Simulation summary

* NH₂/H-terminated AlN(101̄0) (one NH₂ on each surface Al, one H on each surface N), band of the scissor of NH2 bonded to Al (4 modes per cell) at the reacting site before the step N-H* + Hf(NMe2)4 → N-Hf(NMe2)3* + HNMe2, 0.9 nm² cell: DFT-PBEsol (remark: not checked against measurements) IR intensity per cell with the field normal to the surface 64 km/mol
* α-cristobalite SiO₂(101) surface with 4.9 single silanol groups per nm², band of the bend of OH bonded to Hf and Si (mixed with the wag of NH2 bonded to Hf and N; 2 modes per cell) at the reacting site after the step O-HfCl3* + N2H4 → O-HfCl2(NHNH2)* + HCl (earlier: HfCl4 binds at O-H and loses Cl as HCl), 1.6 nm² cell: DFT-PBEsol (remark: not checked against measurements; the product may have lower forms) IR intensity per cell with the field normal to the surface 330 km/mol
* clean GaN(0001)-2×2 with Ga adatoms, band of the symmetric stretch of H bonded to two Ga (mixed with the antisymmetric stretch of H bonded to two Ga; one mode per cell) at the reacting site after the step H2O(g) → OH* + H* (at an adatom and the nearest rest atom (bare Ga and bare Ga)), 1.0 nm² cell: DFT-PBEsol (remark: not checked against measurements; the product may have lower forms; rough, from few k-points) in-plane IR intensity per cell (x + y) 1200 km/mol
* hydroxylated monoclinic HfO2(-111), with 2.3 terminal OH and 2.3 bridging OH per nm², band of the antisymmetric Hf-O stretch of O bonded to two Hf (mixed with the antisymmetric Hf-O stretch of O bonded to three Hf; one mode per cell) at the reacting site after the step O-H* + O-HfCl3* → (O)2HfCl2* + HCl (earlier: HfCl4 binds at O-H and loses Cl as HCl), 1.3 nm² cell: DFT-PBEsol (remark: not checked against measurements; the product may have lower forms) IR intensity per cell with the field normal to the surface 160 km/mol